[HSE06] rhombohedral Cd3 Se3 Te1 Zn1 (space group R3m): electron effective mass = 0.11 m0
[r2SCAN] monoclinic Ba4 Ca2 Ge1 Sn1 Te8 (space group C2/m), +3% shear deformation between [001] and [010]: electron effective mass = 0.42 m0
[HSE06] rhombohedral Br1 F2 Na1 (space group R-3m): electron effective mass = 0.77 m0
[PBEsol] Hg2GeSe4 (space group I-42m): electron effective mass = 0.08 m0
[PBEsol+D3(BJ)] monoclinic C32H22O2 (space group P21/c) (remark: doubtful): electron effective mass = 2.20 m0
[N12] triclinic Al1 Ca1 Ga1 Se3 Te1 (space group P1): electron effective mass = 0.29 m0
[r2SCAN] orthorhombic Ag2 Se1 Si1 Te2 (space group Cmc21), -0.8% isotropic strain within the (100) plane: electron effective mass = 0.13 m0
[r2SCAN] SrSnSb2O8 (space group C2/m): electron effective mass = 0.37 m0
[r2SCAN] monoclinic Cd1 Pb3 Se1 Te3 (space group Cm), +2% isotropic strain within the (001) plane: electron effective mass = 0.20 m0
[r2SCAN] orthorhombic Ba1 Hf2 O6 Pb1 (space group Pmm2): electron effective mass = 0.91 m0
[PBEsol] K2Sb2SSe3 (space group P1), at 8 GPa (remark: doubtful: the gap is so narrow that the bands may be inverted): electron effective mass = 0.30 m0
[r2SCAN] chalcopyrite CdSiAs2 (space group I-42d), under biaxial strain of -2.25% in the (100) plane, other dimensions fixed: electron effective mass = 0.33 m0
[PBEsol+D3(BJ)] trigonal Ga7 In1 S1 Se7 (space group P3m1), +3% isotropic strain within the (0001) plane (remark: doubtful: the gap is so narrow that the bands may be inverted): electron effective mass = 0.08 m0
[r2SCAN] monoclinic Mg2 Se1 Te1 (space group Cm), Cm site ordering: electron effective mass = 0.23 m0
[TASK] C8H12S4 (space group P-1) (remark: doubtful): electron effective mass = 2.81 m0
[SCAN] wolframite-type ScTaO4 (space group P2/c), ε = +2.4% along [010], all other strain components zero (remark: doubtful): electron effective mass = 1.65 m0
[r2SCAN] orthorhombic Br4 Fr3 K1 (space group Cmmm), uniaxial [010] strain of +1.5%: electron effective mass = 0.36 m0
[rVV10] hexagonal Kr (space group P63/mmc): electron effective mass = 0.43 m0; vs observed: Kr (solid, Fm-3m): electron mass 0.5 m_e (from Wannier series of methyl iodide impurity, impurity absorption spectra)
[TASK] rhombohedral As3 B5 P1 Sb1 (space group R3m), -1% isotropic strain within the (0001) plane: electron effective mass = 0.29 m0
[r2SCAN] LiAg2TaSe4 (space group I-4), -3% uniaxial strain along [100] (remark: doubtful): electron effective mass = 0.77 m0
[HSE06+D3] fcc Ar, at 6 GPa: electron effective mass = 0.47 m0; vs observed: Ar (solid, Fm-3m) at ambient pressure: electron mass 0.5 m_e (from Wannier series of Xe impurity, impurity exciton spectra)
[r2SCAN] ScPO4 (space group P6222) (remark: doubtful): electron effective mass = 0.90 m0
[HSE06] tetragonal As1 Na2 P1 Zn2 (space group P-4m2): electron effective mass = 0.07 m0
[HSE06] LiCuZnHfS4 (space group P222): electron effective mass = 0.50 m0
[r2SCAN] Ge2Sn3ZnO6 (space group P4mm): electron effective mass = 0.39 m0
[PBEsol+D3(BJ)] C4H4N8 (space group P21/c), at 6 GPa: electron effective mass = 1.29 m0
[PBEsol] alpha-AgGaO2 (space group R-3m), +0.75% biaxial strain in the (0001) plane: electron effective mass = 0.33 m0
[TASK] orthorhombic C2 K1 O2 Rb1 (space group Cmcm), uniaxial [010] strain of -3%: electron effective mass = 0.73 m0
[r2SCAN+D3(BJ)-ATM] triclinic C4H8N2O2Se (space group P-1), +0.5% isotropic strain within the (010) plane (remark: doubtful): electron effective mass = 3.72 m0
[PBEsol] tetragonal S4 Sc2 Sr1 (space group I422): electron effective mass = 0.82 m0
[r2SCAN+D3(BJ)] hexagonal Bi2 O9 Si3 (space group P63/m): electron effective mass = 0.88 m0
[r2SCAN] tetragonal Cu3 Se2 Te2 V1 (space group I-4m2): electron effective mass = 1.37 m0